1. clean diamond(001)-2×1, neutral Sn atom on C's site, 1.01 nm² cell: HSE06-D3(BJ)//r²SCAN+rVV10 (remark: r2SCAN+rVV10 missed its lab check; includes a rearrangement of the surface; its electronic state is in doubt; other bonds change too) segregation energy from the ninth atomic layer to the second atomic layer (negative if favourable) -9.12 eV
2. a-InGaO (In:Ga = 1:1), In atom (with a share of the trapped electrons; neighbours O at 2.04, 2.17, 2.22 and 2.44 Å; nearest metal Ga at 2.79 Å; 1.78 Å from the defect) at an O vacancy with one H 4.3 Å away (charge -1; as H on metal; the missing O was bonded to 1 In and 2 Ga; the metals nearest to the vacant site are Ga at 1.6 Å, Ga at 1.7 Å, In at 1.8 Å, Ga at 2.7 Å and Ga at 4.2 Å): r²SCAN ΔSCF (remark: not checked against measurements; a learned potential made the glass; metals trap two of the electrons, and in HSE06 such forms are almost never as stable as charge +1; without the cell's charged background, about 0.2 eV higher per unit of positive charge) core-level In 3d binding-energy shift (relative to its element's mean in the defect-free film) -0.52 eV
3. monoclinic zirconium oxide in P21/c, monoclinic, defect pair of a N-on-O substitution and a Ga-on-Zr substitution, charge +3, spin 1/2, on the O site with 3 Zr at a mean 2.09 Å, about C1 symmetry, nucleus: Zr with 6 O at 2.00 to 2.29 Å and 1 N at 2.79 Å, 2.79 Å from the atom with the most spin: r²SCAN on HSE06 geometries (remark: the isotropic part is numerically unsure by about 3 MHz; the isotropic part lacks core polarization; in a test radical the isotropic part was over 25% off the all-electron value) isotropic ⁹¹Zr hyperfine coupling a 5.95 MHz
4. one oxygen atom introduced into the amorphous Ru80P20 structure, single cell, bottleneck of the minimum-barrier percolating pathway, d(Ru) = 1.95, 2.00, 2.03, 2.06 Å, no zero-point correction: RPBE on rescaled r²SCAN geometries (remark: not checked against measurements; for H in metallic glasses such barriers are mostly above the measured ones; a learned potential made the glass) activation energy of permeation (per atom, from triplet O2 gas) 1.22 eV
5. P on In's site near the interface of pseudomorphic In0.5Ga0.5As on InP(001), 3.8 Å into the InP from interface 1, at a site bonded to 4 P, Fermi level at the VBM of In0.5Ga0.5As, against black P and tetragonal In: HSE06 (remark: one site in one model; a hybrid's energy for a metal is a doubtful reference; not checked against measurements) formation energy (charge +2) 1.79 eV, formation energy (charge +1) 2.22 eV, formation energy (charge 0) 2.76 eV, formation energy (charge -1) 4.02 eV
6. Pd(111) (clean surface), C atom (bonded to O and 2 C, and to Pd of the surface; C-O 1.32 Å, C-C 1.46 to 1.51 Å, C-surface Pd 2.19 Å) of intact adsorbed acetylacetone (enol), adsorbed at a surface density of 0.95 × 10¹⁴ per cm²: r²SCAN ΔSCF on r²SCAN+rVV10 geometries (remark: its lab check passed, but had no case like this) core-level C 1s binding energy (from the Fermi level, calibrated to one measured line) 285.52 eV
7. P vacancy near the HfO2/In-terminated InP(001) interface, 2.0 Å into the InP from interface 2, the lower cation-terminated (001) face of InP against HfO2, at a site bonded to 4 In: HISS (remark: one site in one model; one charge is only metastable; includes a wider rearrangement of the stack; the same calculation in HSE06 missed its lab check) transition level above valence band of InP (-1/-2) 2.18 eV
8. Al diffusion along the Σ13 (510)[001] symmetric tilt grain boundary in fcc Cu: RPBE (remark: the same calculation in r2SCAN missed its lab check; may depend on the cell's width) activation energy in the easiest direction minus the bulk's -1.09 eV, activation energy in the easiest direction minus the bulk's, plus the segregation energy -1.18 eV
9. the product complex of the gas-phase silylation Mo(N(CH3)2)4 + Si2H6 → Mo(N(CH3)2)3(SiH3) + SiH3N(CH3)2, singlet: r²SCAN-D4//ωB97X-D3(BJ) (ωB97X-V for some structures) (remark: not checked against measurements) enthalpy at 298 K relative to the separated reactants 14.7 kJ/mol
10. a-GaZnO (Ga:Zn = 1:5), Zn atom (bonded to 5 O at 2.01 to 2.34 Å), melt-quench model no. 5, without defects: r2SCAN (remark: such values missed their lab check; a learned potential made the glass; the sign means little, as η is near 1) quadrupole coupling C_Q of ⁶⁷Zn 13.0 MHz, field-gradient asymmetry η 0.92
11. the second transition state in the aqueous cleavage of the Si-O bond of SiF3-OSi(OH)3 (a cluster model of SiO2) by HF, 4 further explicit waters, etchant at 1 mol/L, associative path; at this point: Si-O forms: B3LYP-D4/C-PCM Si-O distance (bond to the leaving group) 1.680 Å, magnitude of the imaginary frequency 75 cm-1, Si-O distance (forming bond) 2.741 Å, angle between the forming bond and the bond to the leaving group 77 degrees
12. a-InGaZnO (In:Ga:Zn = 1:4:1), Ga atom (bonded to 4 O at 1.78 to 1.93 Å), melt-quench model no. 5, without defects: HSE06 on r²SCAN geometries (remark: such values missed their lab check; a learned potential made the glass) quadrupole coupling C_Q of ⁷¹Ga -25.1 MHz
13. substitutional N at the O site in a-InGaZnO with In:Ga:Zn = 4:1:1, at an O site with original In–O bond lengths of 2.04, 2.09 and 2.12 Å: HSE06 (remark: a learned potential made the glass; not checked against measurements, and a related check on crystals missed; a single hole may be bound too weakly; one site in one model) transition level below conduction band (+1/0) 0.23 eV, transition level above valence band (+1/0) 2.04 eV
14. PdSi (palladium monosilicide) in Pnma, orthorhombic, free-standing 1.38 nm thick (010) film, number of atomic layers: 8, T: 300 K, transport axis: [100]: PBEsol on rescaled r²SCAN geometries (remark: not checked against measurements) ballistic conductance per width 8.87 G₀/nm, ballistic conductance per cross-sectional area 0.501 ×10¹⁵ S/m², ratio to the bulk's ballistic conductance per area 0.828, ratio to the bulk's conductivity (at the same constant relaxation time) 0.518
15. a-InGaZnO4 with 6.9 surface OH sites per nm², band of the Ga-O stretch of OH bonded to Ga (mixed with the Sn-O stretch of O bonded to Ga, In and Sn; Ga-O stretch of O bonded to Ga, In and Sn; 2 modes per cell) at the reacting site after the step O-SnMe3* + H2O → O-SnMe2(OH)* + CH4 (earlier: SnMe4 binds at O-H and loses Me as CH4), cell covering 1.2 square nanometres: rev-vdW-DF2 (remark: such values missed their lab check in r2SCAN+rVV10; one small patch, and a learned potential made the glass; the product may have lower forms) harmonic wavenumber (intensity-weighted mean) 629 cm-1
16. Mo(NH2)(PF3)5* dissociation to Mo(PF3)5* + NH2* on β-Mo2N(001) (Mo/N termination): RPBE//rev-vdW-DF2 (remark: this method puts whole depositions too far uphill) reaction energy (each species adsorbed separately) -0.39 eV
17. ScAl in Pm-3m, cubic, He at an interstitial site, He(g) → He at the minimum-energy site, 2 Sc in its coordination shell: r2SCAN (remark: not checked against measurements) solution energy (without zero-point energy) 2.93 eV, solution energy (with zero-point energy) 3.03 eV
18. bare TiN(100), surface Ti atom (bonded to H and 5 N; level with the adsorbate-free surface's top heavy atom) beside the adsorbed product of the step NH3 → NH2* + H* (NH3 dissociates at a bond to H), coverage 0.86 per nm²: PBEsol ΔSCF on r²SCAN+rVV10 geometries (remark: its lab check passed, but had no case like this; the program warned about the relaxation's electronic state; its calibration, in a metal, may not carry over; the product may have lower forms) core-level Ti 2p3/2 binding energy (from the Fermi level, calibrated to one measured line) 454.86 eV
19. NH3* + Cl* → NH2* + HCl* over Mo(321) at an Cl precoverage of 7.2 per nm², 1.11 nm² of surface per periodic cell: RPBE//rev-vdW-DF2 (remark: the barrier may be too high, as the path starts above the reactants' lowest state; the layer rearranges into a higher form than its reference, and a lower one may exist) activation barrier from the separately adsorbed reactants 2.19 eV, reverse activation barrier from the separately adsorbed products 1.07 eV
20. GaAs(110) (clean surface), C atom (in C6H14N; bonded to H, N and 2 C; one of 2 alike) of the adsorbed product of the step SiH3(NiPr2) → SiH3* + NiPr2*, adsorbed at a surface density of 0.74 × 10¹⁴ per cm²: PBEsol ΔSCF on r²SCAN+rVV10 geometries (remark: its lab check passed, but had no case like this; the product may have lower forms) core-level C 1s binding energy (from the vacuum level of the adsorbate-free surface, calibrated to one measured line) 289.85 eV
21. wurtzite ZnO(0001) sandwiched between short-circuited Mo-terminated MoN(0001) electrodes, 8 cation planes thick, NiAs-type MoN strained to fit the film, single domain: RPBE on r²SCAN+rVV10 geometries (remark: the same calculation in r2SCAN+rVV10 missed its lab check; an interface reacted; a band edge is near the Fermi level in r2SCAN+rVV10, so carriers may spill into the film; includes any change in the interface's bonding) change in the electron barrier on polarization switching (pointing away from the electrode minus toward it) 0.28 eV
22. SiH3N(CH3)2/iPr-amd-covered CoSi2(111) (Si-terminated, 1.3 iPr-amd/nm²), 1.49 nm² cell, iPr-amd: N,N'-diisopropylacetamidinate: rev-vdW-DF2 (remark: this method missed its lab check on clean surfaces; it may split as it lands; the clean surface's cell may differ in width) change in adsorption energy from the clean surface (positive if weaker) 0.70 eV
23. CH3 on Me-amd-precovered Ir(111) (2.5 Me-amd/nm²), 1.61 nm² cell, Me-amd: N,N'-dimethylacetamidinate: rev-vdW-DF2 (remark: this method missed its lab check on clean surfaces) adsorption energy (negative if bound) -2.19 eV
24. InAl3P4 in P-43m, interstitial Cu, an ordered alloy: r²SCAN with HSE06 band edges + a hydrogenic model with r²SCAN's band mass (remark: a lower state may be missing; less sure for a partly filled d or f shell; the host's gap may be too narrow) transition level above valence band (+1/0) 2.32 eV, transition level below conduction band (+1/0) 0.08 eV